| Crystal | Symmetry | Case | Method | Remark | Result |
|---|---|---|---|---|---|
| rhombohedral ordered AlAs0.375Sb0.625 | #160 | - | r²SCAN | - | calculated band gap 0.79 eV |
| orthorhombic AgAuBa2In | #44 | - | vdW-DF2 | doubtful: it relaxed to a cell whose proportions differ from the given one's by over 8% | volume 35.8 Å³/atom |
| rhombohedral Ag5Ti2 | #166 | under 12 GPa pressure | r²SCAN | - | change in volume -8.594 % |
| tetragonal B2CdO4 | #87 | - | PBEsol | - | bulk modulus 51 GPa |
| orthorhombic BGaN2 | #39 | under 2 GPa pressure | r2SCAN+rVV10 | - | lattice constant a 5.814 Å; lattice constant b 5.890 Å; lattice constant c 4.775 Å; density 4.409 g/cm³; mean distance to the nearest neighbour 1.550 Å; shortest distance from B to its first shell of neighbours 1.454 Å |
| rhombohedral Mo2Ti2V | #166 | - | PBEsol | - | lowest optical phonon at the zone centre (negative if imaginary) 180.4 cm⁻¹ |
| tetragonal FeIr2Mo | #123 | ε_[001] = +2.4%, uniaxial | r2SCAN+SOC | - | calculated band gap 0.00 eV |
| ScAl2CNO | R-3m | - | MACE-MPA-0 (machine-learned potential) | - | energy of formation -1.70 eV/atom |